| compound | space group | system | functional | Be–As separation averaged over 3 neighbours of the defect's beryllium atom (64-site supercell, single-k-point sampling) [Å] |
|---|---|---|---|---|
| CuAu-I ordered GaInAs$_2$ | P$\bar{4}$m2 | Be dopant on a Ga site adjacent to a vacancy on the As sublattice, In/Ga ordered on alternating (001) planes (real alloy mostly random), charge state 0, Cs symmetry | RPBE at r²SCAN's lattice | 2.217 |
| AlAs (aluminium arsenide) | - | Be dopant on an Al site adjacent to a vacancy on the As sublattice, Cs geometry, charge q = -1 | HSE06 at r²SCAN's lattice | 2.220 |